Relaxed structures from a DFT study of S on Zn's site at the S core of the 30° Shockley partial in ZnS (F-43m)

They can include metastable forms and reference structures, such as a clean host or a free molecule. Learned potentials proposed many of the starting structures, and made any amorphous part.

The defect in the dipole's cell (S289Zn287, charge +1, net moment 1 μB), relaxed in r2SCAN:
576
Lattice="20.4859 -18.6917 0.9476 19.2474 18.6917 -1.1336 0 0 15.2456" pbc="T T T"
S 10.459 8.953 -0.547
S 23.708 8.953 -0.45
Zn 12.673 9.702 -0.456
Zn 25.897 9.747 -0.54
S 12.695 12.058 -0.459
S 25.887 12.06 -0.505
S 14.916 5.82 -0.39
S 21.549 5.834 -0.363
Zn 17.116 6.593 -0.357
Zn 23.729 6.634 -0.427
S 17.105 8.934 -0.397
Zn 19.305 9.718 -0.397
S 19.32 12.054 -0.383
Zn 14.915 12.813 -0.392
Zn 21.522 12.851 -0.417
S 21.571 15.185 -0.36
Zn 21.607 3.509 -0.274
Zn 17.188 15.946 -0.314
S 24.016 -0.397 -0.07
Zn 19.597 0.392 -0.084
Zn 26.147 0.443 -0.104
Zn 13.101 0.403 -0.007
S 22 -3.495 0.099
Zn 17.556 -2.72 0.099
Zn 24.195 -2.734 0.12
S 15.377 -3.51 0.173
S 28.749 -3.433 0.222
Zn 28.736 -5.819 0.312
S 11.073 -0.637 0.35
S 13.257 -6.644 0.356
Zn 11.036 -2.933 0.394
Zn 8.843 -5.881 0.531
Zn 30.991 -2.77 0.537
S 8.82 -3.567 0.59
S 35.449 -3.532 0.62
Zn 4.533 -2.707 0.71
S 37.787 -0.404 0.743
S 4.686 -0.366 0.788
S 31.18 -0.393 0.802
Zn 35.618 0.39 0.793
Zn 2.488 0.41 0.88
S 35.759 2.718 0.975
Zn 4.86 3.534 1.089
Zn 31.473 3.601 1.107
S 31.451 5.894 1.172
Zn 29.253 0.629 1.321
S 9.419 2.677 1.318
S 29.257 2.873 1.345
Zn 7.123 6.631 1.27
Zn 27.021 6.684 1.349
S 11.582 5.817 1.428
S 27.012 8.987 1.357
Zn 24.805 12.859 1.413
Zn 11.627 3.463 1.492
S 24.851 5.858 1.476
Zn 13.789 6.584 1.504
Zn 20.435 6.616 1.542
S 13.785 8.934 1.458
S 20.413 8.945 1.508
Zn 15.994 9.702 1.505
Zn 22.606 9.739 1.462
S 16.014 12.046 1.514
S 22.609 12.064 1.483
Zn 18.224 12.829 1.525
S 16.119 2.723 1.62
S 22.73 2.723 1.64
Zn 18.307 3.501 1.642
Zn 24.882 3.545 1.556
S 18.244 5.833 1.556
S 18.273 15.167 1.584
Zn 20.486 15.971 1.556
S 20.72 -0.392 1.838
S 27.319 -0.378 1.83
Zn 16.344 0.399 1.848
Zn 22.886 0.4 1.819
S 14.187 -0.397 1.923
Zn 9.729 0.407 1.856
S 23.12 -15.944 2.017
S 18.679 -3.497 2.012
S 25.353 -3.478 2.045
Zn 20.866 -2.723 1.992
Zn 18.722 -15.168 2.051
S 18.77 -12.837 2.123
S 25.385 -12.815 2.12
Zn 20.978 -12.048 2.098
S 20.989 -9.71 2.122
Zn 23.195 -8.937 2.13
S 16.553 -6.61 2.149
S 23.184 -6.592 2.097
Zn 18.745 -5.828 2.094
Zn 25.388 -5.833 2.134
Zn 14.281 -2.725 2.086
Zn 27.563 -2.746 2.091
Zn 14.415 -12.038 2.205
S 14.393 -9.727 2.243
S 27.622 -9.706 2.205
Zn 16.588 -8.934 2.164
S 29.85 -6.59 2.237
Zn 29.838 -8.958 2.292
Zn 12.164 -5.904 2.29
S 12.143 -3.602 2.293
Zn 9.97 -8.948 2.378
S 9.955 -6.641 2.421
Zn 32.077 -5.87 2.389
S 32.115 -3.508 2.446
Zn 34.358 -2.763 2.528
Zn 7.769 -2.714 2.534
S 5.574 -3.51 2.61
S 34.491 -0.415 2.686
Zn 32.359 0.43 2.728
Zn 38.907 0.399 2.65
Zn 5.706 0.461 2.745
S 1.355 -0.382 2.774
S 7.811 -0.414 2.801
Zn 34.706 3.528 2.89
S 32.49 2.738 2.994
S 5.959 2.777 3.001
Zn 8.221 3.502 3.142
Zn 30.352 6.67 3.092
S 8.227 5.85 3.184
S 28.144 5.923 3.242
Zn 28.118 3.637 3.263
Zn 10.454 6.58 3.319
S 10.458 8.945 3.263
Zn 25.902 9.762 3.273
S 25.898 12.074 3.306
S 12.788 2.712 3.441
S 14.918 5.829 3.424
S 21.554 5.839 3.45
Zn 23.733 6.64 3.385
S 17.103 8.937 3.415
S 23.714 8.959 3.362
Zn 12.672 9.698 3.357
Zn 19.304 9.719 3.415
S 12.694 12.054 3.352
S 19.315 12.054 3.428
Zn 14.913 12.811 3.419
Zn 21.517 12.85 3.397
S 26.005 2.749 3.467
Zn 14.984 3.491 3.514
Zn 21.612 3.514 3.539
Zn 17.118 6.599 3.456
S 21.552 15.181 3.455
Zn 17.185 15.946 3.496
S 19.438 2.723 3.563
S 24.015 -0.394 3.743
Zn 19.613 0.398 3.738
Zn 26.146 0.444 3.708
S 10.928 -0.426 3.834
S 17.445 -0.391 3.768
Zn 13.058 0.405 3.815
S 19.799 -15.958 3.948
Zn 22.016 -15.163 3.923
S 21.999 -3.492 3.911
Zn 17.567 -2.719 3.916
Zn 24.194 -2.732 3.932
S 22.07 -12.825 3.999
Zn 17.688 -12.047 4.036
Zn 24.283 -12.046 4.024
S 24.304 -9.699 4.04
Zn 19.885 -8.936 4.028
S 19.86 -6.601 4.002
Zn 22.058 -5.832 3.996
S 15.393 -3.508 3.993
S 28.75 -3.432 4.034
S 15.484 -12.844 4.1
S 17.684 -9.719 4.065
Zn 26.515 -8.933 4.1
S 26.522 -6.575 4.053
Zn 15.448 -5.831 4.061
Zn 28.736 -5.817 4.125
Zn 13.293 -8.964 4.163
S 13.274 -6.656 4.179
Zn 11.002 -2.721 4.161
S 11.086 -9.719 4.265
Zn 8.856 -5.852 4.342
Zn 30.992 -2.77 4.35
S 8.838 -3.545 4.407
S 35.447 -3.534 4.431
Zn 4.508 -2.697 4.532
S 37.787 -0.403 4.547
S 4.587 -0.363 4.628
S 31.183 -0.394 4.614
Zn 35.617 0.389 4.601
Zn 2.423 0.42 4.71
Zn 9.008 0.369 4.848
S 35.756 2.718 4.786
Zn 4.837 3.534 4.907
Zn 31.475 3.598 4.917
S 31.454 5.891 4.981
Zn 29.255 0.627 5.132
S 9.314 2.705 5.064
Zn 7.116 6.623 5.08
S 29.258 2.872 5.156
S 11.559 5.781 5.241
Zn 27.021 6.683 5.159
S 27.014 8.986 5.165
Zn 24.802 12.862 5.223
Zn 11.569 3.404 5.3
S 24.852 5.857 5.287
Zn 13.766 6.563 5.318
S 13.775 8.919 5.27
S 20.41 8.942 5.319
Zn 15.983 9.693 5.317
Zn 22.604 9.737 5.273
S 16.006 12.038 5.326
S 22.605 12.061 5.293
Zn 18.215 12.823 5.337
S 16.12 2.719 5.44
Zn 24.882 3.544 5.368
S 18.241 5.83 5.368
Zn 20.431 6.613 5.354
S 18.259 15.162 5.397
Zn 20.469 15.967 5.37
S 22.731 2.722 5.454
Zn 18.307 3.497 5.458
S 27.32 -0.378 5.64
Zn 22.888 0.399 5.635
S 14.155 -0.397 5.725
S 20.722 -0.393 5.66
Zn 16.314 0.391 5.656
S 23.094 -15.937 5.83
S 18.683 -3.498 5.83
Zn 20.869 -2.724 5.808
Zn 18.72 -15.169 5.86
S 18.769 -12.837 5.934
S 25.377 -12.814 5.932
Zn 20.977 -12.048 5.909
S 20.988 -9.711 5.932
Zn 23.194 -8.936 5.943
S 23.183 -6.592 5.908
Zn 18.748 -5.829 5.909
Zn 25.386 -5.83 5.946
S 25.352 -3.476 5.856
Zn 14.258 -2.722 5.887
Zn 27.563 -2.745 5.902
Zn 14.417 -12.041 6.018
S 27.62 -9.711 6.013
Zn 16.591 -8.934 5.977
S 16.557 -6.61 5.965
S 29.849 -6.594 6.048
S 12.107 -3.548 6.04
S 14.397 -9.731 6.058
Zn 29.836 -8.964 6.104
Zn 12.15 -5.85 6.071
Zn 9.974 -8.951 6.182
S 9.961 -6.648 6.219
Zn 32.076 -5.873 6.202
S 32.115 -3.51 6.258
Zn 34.358 -2.765 6.34
Zn 7.774 -2.721 6.343
S 5.567 -3.513 6.419
S 34.495 -0.416 6.499
Zn 32.363 0.43 6.54
Zn 38.88 0.401 6.469
S 1.316 -0.386 6.602
S 7.79 -0.416 6.577
Zn 5.666 0.416 6.569
Zn 34.707 3.526 6.704
S 32.491 2.738 6.807
S 5.925 2.751 6.81
Zn 30.354 6.664 6.901
Zn 8.177 3.481 6.952
S 8.212 5.84 6.989
Zn 28.118 3.634 7.074
S 28.144 5.919 7.052
Zn 10.44 6.565 7.132
S 10.453 8.934 7.074
Zn 25.896 9.746 7.081
S 25.887 12.054 7.112
S 12.754 2.688 7.241
S 14.904 5.814 7.234
Zn 23.728 6.631 7.196
S 17.095 8.927 7.226
S 23.707 8.949 7.172
Zn 12.666 9.69 7.169
Zn 19.296 9.712 7.225
S 12.691 12.047 7.164
S 19.308 12.046 7.239
Zn 14.91 12.806 7.232
Zn 21.509 12.843 7.205
S 26.005 2.746 7.278
Zn 14.947 3.472 7.318
S 21.548 5.831 7.261
Zn 17.105 6.588 7.265
S 21.539 15.172 7.264
Zn 17.183 15.944 7.312
S 19.431 2.716 7.377
Zn 21.606 3.506 7.352
Zn 26.148 0.442 7.52
S 17.416 -0.392 7.584
S 24.018 -0.397 7.556
Zn 12.972 0.367 7.609
Zn 19.589 0.39 7.551
Zn 22.004 -15.159 7.741
S 22.002 -3.496 7.725
Zn 17.554 -2.72 7.726
Zn 24.195 -2.735 7.746
S 10.928 -0.528 7.702
S 19.787 -15.957 7.762
S 22.065 -12.821 7.813
Zn 17.69 -12.05 7.849
Zn 24.281 -12.047 7.84
Zn 19.887 -8.94 7.842
S 19.862 -6.605 7.816
Zn 22.059 -5.835 7.809
S 15.376 -3.505 7.798
S 28.75 -3.432 7.844
S 15.485 -12.845 7.914
S 17.686 -9.722 7.878
S 24.303 -9.699 7.852
Zn 26.514 -8.933 7.908
S 26.522 -6.574 7.862
Zn 15.439 -5.829 7.869
Zn 28.736 -5.818 7.935
Zn 13.288 -8.948 7.965
S 13.259 -6.637 7.967
Zn 11 -2.751 7.978
S 11.087 -9.727 8.07
Zn 8.847 -5.886 8.137
S 8.838 -3.596 8.194
S 35.445 -3.538 8.245
Zn 30.992 -2.771 8.16
Zn 4.496 -2.705 8.339
S 31.183 -0.394 8.425
S 37.784 -0.406 8.374
Zn 35.616 0.388 8.42
S 4.556 -0.379 8.455
Zn 2.409 0.42 8.522
Zn 9.016 0.343 8.554
S 35.756 2.717 8.601
Zn 4.837 3.52 8.726
Zn 31.474 3.599 8.73
S 9.296 2.693 8.847
S 31.451 5.893 8.796
Zn 29.256 0.627 8.944
Zn 7.112 6.628 8.887
S 29.257 2.871 8.968
Zn 27.018 6.672 8.969
S 27.009 8.973 8.975
Zn 24.793 12.839 9.027
Zn 11.531 3.389 9.092
S 11.553 5.772 9.052
S 24.848 5.85 9.098
Zn 13.757 6.556 9.128
S 13.773 8.913 9.082
S 20.402 8.933 9.129
Zn 15.981 9.688 9.129
Zn 22.595 9.724 9.082
S 16.006 12.035 9.138
S 22.595 12.047 9.102
Zn 18.215 12.821 9.149
S 16.098 2.708 9.247
Zn 24.88 3.537 9.18
S 18.232 5.82 9.177
Zn 20.423 6.604 9.163
S 18.264 15.16 9.211
Zn 20.477 15.964 9.184
S 22.728 2.717 9.265
Zn 18.287 3.487 9.267
Zn 22.884 0.395 9.444
S 20.718 -0.398 9.466
S 27.322 -0.38 9.453
Zn 16.274 0.381 9.476
S 23.086 -15.938 9.643
S 18.677 -3.502 9.637
Zn 20.863 -2.729 9.617
S 14.105 -0.406 9.556
Zn 18.72 -15.169 9.679
S 18.77 -12.837 9.749
S 25.376 -12.822 9.744
Zn 20.98 -12.051 9.728
S 20.99 -9.713 9.747
S 23.185 -6.595 9.722
Zn 18.743 -5.832 9.718
S 25.354 -3.481 9.669
Zn 14.259 -2.726 9.701
Zn 27.563 -2.747 9.714
Zn 14.414 -12.037 9.827
S 27.618 -9.706 9.82
Zn 16.587 -8.936 9.787
Zn 23.197 -8.94 9.758
S 16.551 -6.612 9.772
Zn 25.39 -5.837 9.761
S 14.39 -9.725 9.863
Zn 29.835 -8.964 9.912
S 29.849 -6.593 9.857
Zn 12.15 -5.886 9.885
S 12.115 -3.583 9.858
Zn 9.973 -8.979 9.988
S 9.961 -6.68 10.016
Zn 32.075 -5.873 10.012
S 32.114 -3.51 10.069
Zn 7.738 -2.707 10.066
S 5.55 -3.542 10.221
Zn 34.357 -2.765 10.153
S 7.832 -0.47 10.288
S 34.492 -0.417 10.314
Zn 5.766 0.386 10.337
Zn 38.894 0.399 10.291
S 1.333 -0.389 10.433
Zn 32.36 0.43 10.353
Zn 34.705 3.528 10.516
S 5.944 2.735 10.613
S 32.49 2.739 10.62
Zn 30.351 6.666 10.717
Zn 8.202 3.468 10.764
S 8.212 5.854 10.786
Zn 28.117 3.632 10.886
S 28.142 5.918 10.865
Zn 10.435 6.574 10.936
S 10.456 8.945 10.882
Zn 25.89 9.729 10.891
S 25.88 12.036 10.921
S 14.902 5.806 11.043
Zn 23.724 6.624 11.007
S 17.097 8.924 11.036
S 23.701 8.941 10.983
Zn 12.668 9.695 10.978
Zn 19.297 9.711 11.035
S 19.312 12.047 11.05
S 12.693 12.053 10.975
Zn 14.913 12.809 11.043
Zn 21.514 12.843 11.013
S 12.726 2.677 11.056
S 26.004 2.745 11.09
Zn 14.928 3.46 11.126
S 21.544 5.828 11.071
Zn 17.102 6.583 11.074
S 21.559 15.175 11.078
Zn 17.186 15.944 11.124
S 19.426 2.713 11.184
Zn 21.602 3.503 11.161
Zn 26.146 0.441 11.33
S 17.421 -0.401 11.381
S 24.016 -0.399 11.365
Zn 12.937 0.372 11.433
Zn 19.593 0.388 11.355
S 22 -3.497 11.534
Zn 17.554 -2.727 11.536
S 10.765 -0.555 11.543
S 19.795 -15.958 11.578
Zn 22.014 -15.165 11.56
S 22.073 -12.826 11.63
S 19.859 -6.605 11.626
Zn 22.057 -5.836 11.619
S 15.376 -3.515 11.61
Zn 24.194 -2.736 11.555
S 15.482 -12.842 11.723
Zn 24.292 -12.054 11.655
Zn 17.688 -12.049 11.661
S 17.683 -9.721 11.688
S 24.308 -9.706 11.667
Zn 19.885 -8.94 11.652
Zn 26.523 -8.947 11.728
S 26.524 -6.584 11.678
Zn 15.439 -5.838 11.68
Zn 28.735 -5.82 11.747
S 28.749 -3.434 11.656
Zn 13.285 -8.961 11.779
S 13.258 -6.65 11.786
Zn 10.989 -2.861 11.762
S 11.08 -9.724 11.892
Zn 8.848 -5.942 11.93
S 8.824 -3.654 11.933
Zn 30.991 -2.771 11.972
S 35.447 -3.536 12.056
Zn 4.522 -2.716 12.141
S 31.181 -0.394 12.236
S 37.785 -0.406 12.188
Zn 35.617 0.389 12.231
S 4.637 -0.379 12.268
Zn 2.463 0.412 12.336
S 35.757 2.719 12.412
Zn 4.871 3.521 12.513
Zn 31.473 3.6 12.542
S 31.45 5.894 12.609
S 9.331 2.823 12.651
Zn 7.145 6.593 12.711
Zn 29.254 0.627 12.756
S 29.256 2.872 12.78
Zn 27.018 6.675 12.782
S 27.008 8.978 12.79
Zn 24.799 12.832 12.838
Zn 11.512 3.472 12.89
S 11.585 5.836 12.86
S 24.848 5.852 12.91
Zn 13.786 6.587 12.937
S 13.787 8.937 12.892
S 20.406 8.937 12.941
Zn 15.994 9.702 12.939
Zn 22.599 9.728 12.894
S 16.015 12.045 12.949
S 22.601 12.053 12.914
Zn 24.88 3.539 12.991
S 18.234 5.823 12.988
Zn 20.425 6.607 12.974
Zn 18.224 12.827 12.96
S 18.273 15.165 13.021
Zn 20.485 15.967 12.992
S 16.101 2.71 13.052
S 22.728 2.718 13.074
Zn 18.292 3.49 13.076
S 14.122 -0.415 13.321
S 20.719 -0.397 13.273
S 27.32 -0.38 13.264
Zn 16.294 0.386 13.262
Zn 22.885 0.396 13.254
S 18.678 -3.502 13.448
Zn 20.865 -2.727 13.427
S 23.117 -15.944 13.458
Zn 18.721 -15.169 13.49
Zn 20.979 -12.05 13.536
S 23.184 -6.594 13.531
Zn 18.743 -5.832 13.529
S 25.353 -3.48 13.479
Zn 14.259 -2.742 13.511
Zn 27.562 -2.747 13.525
S 9.9 -0.073 13.464
S 18.77 -12.837 13.56
S 25.394 -12.827 13.562
Zn 14.413 -12.038 13.64
S 20.989 -9.712 13.557
S 27.627 -9.728 13.642
Zn 16.586 -8.936 13.599
Zn 23.196 -8.939 13.566
S 16.551 -6.612 13.584
Zn 25.389 -5.835 13.569
S 14.39 -9.727 13.678
Zn 29.837 -8.964 13.723
S 29.849 -6.593 13.67
Zn 12.145 -5.897 13.697
S 12.101 -3.585 13.673
S 7.927 -0.585 13.747
Zn 9.968 -8.961 13.812
Zn 32.076 -5.872 13.823
S 9.945 -6.655 13.852
S 32.114 -3.509 13.88
Zn 7.813 -2.9 13.863
S 5.579 -3.536 14.034
Zn 34.357 -2.764 13.963
S 34.49 -0.416 14.124
Zn 38.906 0.4 14.097
Zn 5.745 0.503 14.128
S 1.35 -0.387 14.231
Zn 32.359 0.43 14.163
Zn 34.705 3.528 14.326
S 32.49 2.739 14.431
S 6.002 2.77 14.439
Zn 30.351 6.671 14.529
Zn 8.293 3.453 14.554
S 8.237 5.83 14.65
Zn 28.117 3.636 14.698
S 28.143 5.922 14.678
Zn 10.451 6.588 14.746
S 12.753 2.69 14.852
S 26.004 2.747 14.901
Zn 14.952 3.477 14.937
S 19.432 2.718 14.993
S 17.423 -0.393 15.183
S 19.802 -15.957 15.386
Zn 22.021 -15.165 15.362
S 22.073 -12.826 15.437
S 19.86 -6.603 15.437
Zn 22.058 -5.834 15.43
S 15.483 -12.843 15.535
Zn 17.688 -12.048 15.471
Zn 24.288 -12.049 15.457
S 17.684 -9.72 15.5
S 24.306 -9.702 15.475
Zn 19.885 -8.938 15.463
Zn 26.52 -8.94 15.53
S 26.524 -6.58 15.486
Zn 15.439 -5.835 15.493
Zn 13.287 -8.956 15.593
S 11.082 -9.718 15.706
